* the reaction CH2CHO* → CH2CO* + H* on Ru(0001): rev-vdW-DF2 (remark: this method missed its lab check) activation barrier relative to the adsorbed reactant 0.22 eV